According to DFT-r2SCAN, cleavage through a sheet of interstitial H in the (0001) plane of Ru (P63/mmc) (15.79 H per nm² or 1 per primitive cell of the plane, neutral cell, cut between atomic planes 2.13 Å apart) has an energy per unit area to pull the two half-crystals rigidly apart by 0.25 Å of 0.378 J m⁻², an energy per unit area to pull the two half-crystals rigidly apart by 0.45 Å of 0.938 J m⁻², an energy per unit area to pull the two half-crystals rigidly apart by 0.65 Å of 1.520 J m⁻², an energy per unit area to pull the two half-crystals rigidly apart by 0.9 Å of 2.151 J m⁻², an energy per unit area to pull the two half-crystals rigidly apart by 1.4 Å of 2.938 J m⁻² and an energy per unit area to pull the two half-crystals rigidly apart by 2.2 Å of 3.388 J m⁻².
According to DFT-r2SCAN, (100) cleavage through a layer of substitutional As on Si sites in silicon (Si) (No. 227) (1.69 As per nm² or 1 per 4 primitive cells of the plane, neutral cell, cut between atomic planes 1.36 Å apart) has an energy per unit area to pull the two half-crystals rigidly apart by 0.25 Å of 0.248 J m⁻², an energy per unit area to pull the two half-crystals rigidly apart by 0.45 Å of 0.733 J m⁻², an energy per unit area to pull the two half-crystals rigidly apart by 0.65 Å of 1.353 J m⁻², an energy per unit area to pull the two half-crystals rigidly apart by 0.9 Å of 2.095 J m⁻², an energy per unit area to pull the two half-crystals rigidly apart by 1.4 Å of 3.137 J m⁻² and an energy per unit area to pull the two half-crystals rigidly apart by 2.2 Å of 3.893 J m⁻².